Calculated properties

MoPd₂ (space group Cmcm), (100) surface, 4.1 Å thin film
functional: vdW-DF3-opt1
work function: 5.46 eV

MgBe₂P₂ (space group P3̄m1)
functional: SevenNet-l3i5 (machine-learned potential)
volume: 14.4 Å³/atom

HPb2PF10 (space group P-1)
functional: DD-RSH-CAM
calculated widest gap near the Fermi level: 9.266 eV
calculated gap between filled and empty levels: 9.266 eV

WNi₃ (space group P6₃/mmc), (101̄0) surface, 8.7 Å thin film
functional: DFT-PBEsol
work function: 4.99 eV